DFT results

Formula & Space group & System & Theory & Remark & Result \\
\hline
MoVS4 & C2/m & sheet, 2 layers & r2SCAN+D3(BJ) & - & density of states within about 0.2 eV of the Fermi energy 0.470 states/eV per atom \\
Ti6CSb2 & Fm-3m, #225 & (111) face, t_film = 19.1 Å & r2SCAN+D3(BJ)+SOC & - & density of states within about 0.2 eV of the Fermi energy 0.957 states/eV per atom \\
ScPt3Al2 & P63/mmc & (10-10) surface, 3.7 Å film & r2SCAN meta-GGA & - & density of states within about 0.2 eV of the Fermi energy 0.561 states/eV per atom \\
Ti4IrRh & P4/mmm, #123 & (101) face, t_film = 11.6 Å & optB88-vdW & - & density of states within about 0.2 eV of the Fermi energy 0.811 states/eV per atom \\
Au5Ag & P-62m & (10-10) surface, 12.9 Å film & DFT (PBEsol) & doubtful & density of states within about 0.2 eV of the Fermi energy 0.264 states/eV per atom \\
CaAu4Ag2 & I4/mmm, #139 & (101) face, t_film = 12.8 Å & DFT-LDA & - & density of states within about 0.2 eV of the Fermi energy 0.309 states/eV per atom \\
CaLa5 & P4/mmm, #123 & - & HSEsol & - & density of states within about 0.2 eV of the Fermi energy 1.238 states/eV per atom \\
Hf6Sb2As & P-62m, #189 & (10-10) face, t_film = 19.4 Å & r2SCAN meta-GGA & doubtful: the cells may differ in a second way, such as a distortion that only some of them made, so their differences needn't come from the stated change & density of states within about 0.2 eV of the Fermi energy 0.612 states/eV per atom \\
AgCu3Ni2Sn2 & R-3m, #166 & (11-20) face, t_film = 4.3 Å & HSE06 hybrid DFT & doubtful & density of states within about 0.2 eV of the Fermi energy 0.298 states/eV per atom \\
NiAu4Ag & P4/mmm, #123 & - & HSE06 hybrid DFT & - & density of states within about 0.2 eV of the Fermi energy 0.282 states/eV per atom \\
Zr3FeAl3Si2 & P-62m, #189 & (10-10) face, t_film = 22.8 Å & r2SCAN+rVV10 & - & density of states within about 0.2 eV of the Fermi energy 0.499 states/eV per atom \\
MnFe2Pt8 & C2/m, #12 & (100) face, t_film = 13.3 Å & r2SCAN+rVV10 & - & density of states within about 0.2 eV of the Fermi energy 0.719 states/eV per atom; degree of spin polarisation around EF -27.16 %; maximum local spin moment 4.134 μ_B \\
Ag3Cu2 & I4/mmm, #139 & (110) face, t_film = 5.9 Å & DFT (PBEsol) & doubtful & density of states within about 0.2 eV of the Fermi energy 0.340 states/eV per atom \\
TaRh2 & I41/amd, #141 & (001) face, t_film = 12.0 Å & EV93 & - & density of states within about 0.2 eV of the Fermi energy 0.561 states/eV per atom \\
Ti8ZnSb2 & C2/m & (001) surface, 12.7 Å film & r2SCAN meta-GGA & - & density of states within about 0.2 eV of the Fermi energy 1.220 states/eV per atom \\
SrMgPd2 & R-3m & (11-20) surface, 13.5 Å film & r2SCAN meta-GGA & - & density of states within about 0.2 eV of the Fermi energy 0.432 states/eV per atom \\